amorphous SiO2 with 1.4 × 10¹⁴ free OH groups/cm², etch step (*O)3Si(OH) + HF(g) + HF(g) → (*O)2SiF(OH) + *OH + HF(g) (HF breaking the Si-O back bond, with a second HF as the proton's relay), initial coordination shell of the reacting Si: 4 O at 1.62, 1.63, 1.65 and 1.66 Å, scissile bond 1.66 Å, supercell area 1.45 nm² by HSE06-D3(BJ)//r2SCAN+rVV10 (remark: one patch of a glass that a learned potential made; one site of one small amorphous model; the surface is metastable, as it has a lower form) => lowest unoccupied energy level of the slab relative to vacuum after the reaction step and removal of any gaseous product -1.56 eV
Cl-Si(100) surface (2×1, 1 Cl on each dimer atom), etch step (*Si)2(*SiCl)Si• + NF3(g) → (*Si)2(*SiCl)SiF + NF2(g) (the dangling bond taking F from NF3), simulation box with 1.18 nm² in-plane area by r2SCAN+rVV10 (remark: its k-points omit Γ, so the gap may be too wide) => lowest unoccupied energy level of the slab relative to vacuum after the reaction step and removal of any gaseous product -4.77 eV